Simulation summary

cyclo[C(CH2CH3)(SiCl3)CHCHCHCH]* → cyclo[C(CH2CH3)(SiCl2)CHCHCHCH]* + Cl* step on NiSi(010) (mixed Ni/Si termination, axes b < a < c); RPBE//rev-vdW-DF2 (remark: not checked against measurements; may include a sideways shift of the top layer, which this method favours); reaction energy with each species adsorbed separately: -0.92 eV
gas-phase dissociative electron attachment e⁻ + SnCl3(hfac) → SnCl3 + hfac⁻, hfac: hexafluoroacetylacetonato; ωB97M-V//ωB97X-D3(BJ) (remark: not checked against measurements); minimum energy thermochemically required for the reaction at 0 K: -0.97 eV
Si (silicon), Ni-Sn pair (Ni_i–Sn_Si), charge +1, spin 1/2, about Cs symmetry, nucleus: Sn with 4 Si at 2.51 to 2.66 Å and 1 Ni at 2.52 Å, part of the defect, 2.52 Å from the atom with the most spin; hybrid DFT (HSE06) (remark: sensitive to the k-mesh); site spin magnetisation (Voronoi-cell integration): 0.106 electrons; s-orbital spin population in the atom's PAW sphere: 0.003 electrons; net p-electron spin within the atom's projector augmented-wave sphere: 0.071 electrons; d-projected spin magnetization within the atom's PAW sphere: -0.002 electrons; N_f↑ − N_f↓ in the atom's PAW sphere: -0.001 electrons
surface step H2* → 2 H* over Si-terminated NiSi2(111) carrying 9.5 Cl per nm², slab cell with a surface area of 1.15 nm²; harmonic transition-state theory on optB88-vdW//rev-vdW-DF2 (remark: the same calculation in rev-vdW-DF2 missed its lab check on clean surfaces' barriers; the surface itself rearranges; DFT didn't follow the whole path); log10 of the forward rate coefficient in s⁻¹ at 200 °C: -1.3; log10 of the forward rate coefficient in s⁻¹ at 300 °C: 0.6; log10 of the forward rate coefficient in s⁻¹ at 400 °C: 1.9; log10 of the reverse rate constant in s⁻¹ at 300 °C, per site at unit coverages: 3.1; log10 of the reactive sticking coefficient at 300 °C, neglecting site blocking by the layer: -11.0
one S atom on free-standing graphene with a V_6 pore whose 6 edge carbons are each capped by one F, TS geometry for crossing the membrane; r2SCAN+rVV10; total spin moment M_s: 0.00 μ_B
first intermediate in the H3PO4-assisted hydrolysis of the Si-N bond of the silicon nitride cluster model Si(OH)3-NHSi(NH2)3 in aqueous solution, 3 further explicit waters, etchant at 1 mol/L, associative path; at this point: adduct; B3LYP-D4/C-PCM; r(Si–N_leaving): 1.740 Å
Si52N56H16 supercell representing Si-rich amorphous SiN:H with 13 at% H, reaction Si-N + HCl → Si-Cl + H-N of one molecule with one Si-N bond, lowest value found among bonds of this type; r2SCAN+rVV10 (remark: this method missed its lab check on reaction energies; the glass is a bond-switching model); net reaction energy E_rxn (reference: molecule in vacuum and empty glass matrix, negative values favorable): -0.97 eV
Rh(EtCp)(cod) adsorbed on Rh(211) precovered with 11.2 H per nm², 1.78 nm² cell, cod: 1,5-cyclooctadiene; RPBE//rev-vdW-DF2 (remark: the same calculation in rev-vdW-DF2 missed its lab check on clean surfaces; an adsorbate's ring lies on the surface, and has nearly left its metal); E_ads (negative if bound): 1.08 eV
amorphous HfO2 with 6.7 OH groups/nm², surface Hf atom (bonded to 6 O, and to Cl of the adsorbate; 3.1 Å below the adsorbate-free surface's top heavy atom) beside the adsorbed product of the step O-H* + O-HfCl3* → (O)2HfCl2* + HCl (earlier: HfCl4 binds at O-H and loses Cl as HCl), adsorbate coverage of 0.84 per nm²; r2SCAN+rVV10 (remark: one small patch, and a learned potential made the glass; the product may have lower forms); min. Hf-O bond distance: 2.02 Å; Hf-O bond length (max): 2.29 Å; d(Hf–Cl_ads): 2.71 Å
the aqueous oxidation of the Si-Ge bond of SiH2(GeH3)-GeH3 (a cluster model of SiGe) by HOCl, 3 further explicit waters, etchant at 1 mol/L, one-step oxidation; LC-ωPBE-D3(BJ)/SMD//B3LYP-D4 (remark: this method missed its lab check); Gibbs free energy of the reactant complex relative to the separated reactants at 25 °C: 24.5 kJ/mol; Gibbs energy of the transition state relative to the separated reactants (Si-O forms, Ge-O forms, Si-Ge breaks, O-Cl breaks and H transfer, 25 °C): 122.9 kJ/mol; ΔG_PC relative to isolated reactants (T = 25 °C): -343.7 kJ/mol
α-cristobalite SiO2(101) with 4.9 Q3 silanols (single Si-OH) per nm², reaction O-WF5* + H2 → O-WHF4* + HF (co-reactant's ligand exchange; following O-H* + WF6 → O-WF5* + HF; the grafted W is bonded to one O of the surface), in-plane supercell area 1.63 nm²; transition-state theory on RPBE//r2SCAN+rVV10 (remark: r2SCAN+rVV10 missed its lab check on barriers); common logarithm of the barrier-crossing frequency per free site, in s⁻¹, from the gas at 1 Torr and 100 °C: -22.5; common logarithm of the barrier-crossing frequency per free site, in s⁻¹, from the gas at 1 Torr and 200 °C: -17.0; common logarithm of the barrier-crossing frequency per free site, in s⁻¹, from the gas at 1 Torr and 300 °C: -13.4; common logarithm of the barrier-crossing frequency per free site, in s⁻¹, from the gas at 1 Torr and 400 °C: -11.0
the reaction Mo((CH3)3CN)2(N(CH3)2)2* → Mo((CH3)3CN)2(N(CH3)2)* + N(CH3)2* on Mo(321) precovered with 5.4 Si per nm², 1.67 nm² cell; RPBE//rev-vdW-DF2 (remark: the top lies below the separated reactants or products); transition-state level on the energy profile, with the gas-phase reactant as zero: 1.13 eV; TS energy shift, covered minus clean surface, gas-referenced: 1.31 eV
TiCl4(ads) → TiCl3(ads) + Cl(ads) on C54 TiSi2(111) (Si termination, CH3 precoverage 8.8 nm⁻²), slab cell with a surface area of 1.36 nm²; harmonic transition-state theory on RPBE//rev-vdW-DF2 (remark: the surface itself rearranges; may include a further rebuilding of the surface; may be too fast, as any rise to the separated fragments isn't counted); log10 of the reactive sticking coefficient at 300 °C, neglecting site blocking by the layer: -26.3
cluster of 4 Cu atoms on the bare IrO2(110) surface, lowest in energy among the flat-lying isomers; r2SCAN+rVV10 (remark: the thin slab distorts); minimum Cu–Cu distance within the cluster: 2.44 Å; minimum distance to surface O atoms: 1.94 Å; Q_Bader of the cluster: 1.65 e; net Hirshfeld spin moment of the cluster: 0.0 μ_B; energy to detach the cluster from the support with its shape held frozen (positive if bound): 10.00 eV
bare RuO2(110), ordered monolayer of the amine C8H19N (R-NH2 → RNH2*, R = octyl); optB88-vdW on rev-vdW-DF2 geometries (remark: this kind of calculation missed its lab check; r2SCAN+rVV10's magnetism here may be an artefact; at one density or more, without spin, though the layer may be magnetic); grafting density σ with minimum energy per molecule (σ = 2.55, 3.4 or 5.1): 2.55 molecules/nm²
a-GaZnO (Ga:Zn = 5:1), O atom (bonded to 3 Ga; 2.88 Å from the defect) at an O vacancy holding two H (charge +2; as one H on metal and a hydroxyl; the missing O was bonded to 2 Ga and 1 Zn; nearest metals Ga at 1.8 Å, Ga at 2.1 Å, Zn at 2.5 Å, Ga at 2.9 Å and Ga at 3.1 Å); DFT (r2SCAN) (remark: such values missed their lab check; a learned potential made the glass); ¹⁷O quadrupolar coupling constant C_Q: 5.82 MHz; quadrupolar asymmetry: 0.24